Computed values

According to r²SCAN, Sc3MgFe2Si4 [Cm] has a formation energy of -0.56 eV atom⁻¹.

At the PBEsol level, Ba2Ag2FeO2Se2 [I4/mmm] shows a formation energy of -1.34 eV atom⁻¹.